First-principles data

Sr2HfGeO6 (Fm-3m) by DFT (r2SCAN) => energy of formation -3.08 eV/atom
Co2AlGe2 (P-3m1) by DFT (r2SCAN) => bulk modulus 153 GPa
V$_3$S$_4$ (#176) by DFT (r2SCAN) => bulk modulus 58 GPa
LiNbO$_2$ (#8) by DFT (r2SCAN) => energy of formation -2.44 eV/atom
TiFeGe$_2$(110) (#55) by DFT (r2SCAN) => work function 4.25 eV
Na$_3$VSe$_4$ (#14), interstitial Ag by r2SCAN+rVV10 => binding energy of one added Ag atom -0.37 eV, volume that one added Ag atom takes up 12.9 Å³, change of the cell's net moment with one Ag atom added 1 μB
TaW4 (I4/m) by DFT (r2SCAN) => mean energy of a set of vacancies 4.28 eV
GaVO$_4$ (#12) by DFT (r2SCAN) => bulk modulus 153 GPa
Zn$_2$(NH$_2$)F$_3$ (#59) by hybrid DFT (HSE06) => calculated least direct gap 5.12 eV, density 3.61 g/cm³, energy above competing phases 5 meV/atom
Cs$_5$Ge$_3$ (#5) by a learned potential, on a structure that the potential relaxed and DFT didn't => volume by a learned potential, on a structure that it relaxed and DFT didn't 55.08 Å³ per atom, formation energy by a learned potential, on a structure that it relaxed and DFT didn't -0.160 eV per atom, energy above rivals by a learned potential, on a structure that it relaxed and DFT didn't 41 meV per atom
Cs3Ir8O16 (C2/m) by DFT (r2SCAN) => volume 17.4 Å³/atom
CaNi7O14 (P-3) by r2SCAN+U+rVV10 => density 4.40 g/cm³, energy above competing phases 134 meV/atom
Hg2Ta2O7 (C2/c) by hybrid DFT (HSE06) => calculated least direct gap 2.80 eV, calculated band gap with spin-orbit coupling 2.71 eV; vs observed: Hg2Ta2O7 (Fd-3m): band gap 1.8 eV (n-type electrode)
CuInSe$_2$ (#15) by r2SCAN+rVV10 => calculated least direct gap 0.25 eV; vs observed: CuInSe2 (I-42d): band gap 1.04 eV (298 K)
La$_4$GeN$_2$(010) (#63) by DFT (r2SCAN) => surface energy 0.69 J/m2
ordered LiBaMgAlGe$_{0.5}$Si$_{0.5}$N$_4$ (#5) by DFT (r2SCAN) => shear modulus 71 GPa, Young's modulus 176 GPa
CaPb$_2$S$_3$ (#12) by r2SCAN+rVV10 => bulk modulus 61 GPa
TaReBe (#63) by DFT (r2SCAN) => volume 13.9 Å³/atom
rock-salt TaC (Fm-3m), (100) surface by DFT (r2SCAN) (remark: on (100), with the saddle 0.02 eV below the gas) => barrier to splitting gaseous H2O in r2SCAN 0.00 eV
Cu$_{11}$Au$_7$Si$_2$ (#12) by DFT (r2SCAN) => shear modulus 31 GPa, Young's modulus 88 GPa
BaIr$_2$Si$_2$(001) (#139), same orientation, cut at a different position by DFT (r2SCAN) => surface energy 1.02 J/m2
Ba$_{16}$Sr$_7$PtU$_8$O$_{48}$ (#2) by hybrid DFT (HSE06) => calculated band gap 2.77 eV
NaHfTi2N4 (R-3m) by DFT (r2SCAN) => density 6.68 g/cm³, energy above competing phases 90 meV/atom, cohesive energy 6.08 eV/atom, states at Fermi level 0.26 per eV per atom
CsCl-type TiTc by DFT (PBEsol) => shear modulus 81 GPa, Young's modulus 216 GPa